Formula  System  Method  Remark  Result
α-cristobalite SiO2(101) with 4.9 single silanols per nm²  band of the O-C stretch of CH3 bonded to O (the 2nd highest in wavenumber of 3 such; one mode per cell) at the reacting site before the step O-Hf(OMe)3* → O-HfH(OMe)2* + H2C=O (earlier: Hf(OMe)4 monomer binds at O-H and loses OMe as MeOH), 1.6 nm² cell  PBEsol  -  mean length of the stretching bonds 1.413 Å
Ru(hfac)2(CO)2 adsorbed on Ru(0001) precovered with 13.2 Al per nm²  1.59 nm² cell, hfac: hexafluoroacetylacetonate  rev-vdW-DF2  the surface itself rearranges; an adsorbed state may be short-lived; the search may have missed a lower arrangement of the layer  shortest bond from adsorbate Ru to surface Al 2.94 Å; shortest bond from adsorbate C to surface Al 2.04 Å; shortest bond from adsorbate O to surface Al 1.80 Å; longest Ru-C bond length within the adsorbate 1.94 Å; longest C-O bond length within the adsorbate 1.44 Å; longest Ru-O bond length within the adsorbate 2.33 Å
tetragonal (P42/nmc) Hf0.5Zr0.5O2 with Al on 3.12% of the cation sites, Gd on 3.12% of the cation sites and compensating vacancies on 1.56% of the O sites  stress-free, one quasi-random Hf15Zr15AlGdO63 cell  PBEsol  the same calculation in r2SCAN+rVV10 missed its lab check  energy relative to the polar Pca21 phase 10.2 meV per formula unit
m-HfO2  Al_Hf–Ta_Hf complex, charge -1, spin 1/2, about C1 symmetry, nucleus: Hf with 7 O at 2.04 to 2.27 Å, 3.45 Å from the atom with the most spin  DD-PBE0 on HSE06 geometries  hardly checked against measurements for such a metal; the isotropic part lacks core polarization  isotropic ¹⁷⁷Hf hyperfine coupling a 7.44 MHz; axial ¹⁷⁷Hf hyperfine coupling b (A∥ = a + 2b) 0.27 MHz